DFT results

## CaTiTeO6 (space group P312, No. 149), temperature: 300
Boltzmann equation in PET-MAD, on a structure that the potential relaxed and DFT didn't results
average lattice thermal conductivity at 300 K from the Boltzmann transport equation with a machine-learned potential: 7.86 W/(m K)
highest principal lattice thermal conductivity at 300 K from the Peierls–Boltzmann equation with a machine-learned force field: 9.33 W/(m K)
lattice thermal conductivity along the least conductive direction at 300 K (BTE, machine-learned potential): 4.91 W/(m K)
lattice thermal conductivity anisotropy ratio κ_max/κ_min at 300 K (BTE, machine-learned potential): 1.90
MLIP-BTE average κ_lat at 300 K with no isotope scattering: 8.00 W/(m K)
phonon ⟨Γ/ω⟩ at 300 K (MLIP, BTE): 1.46 %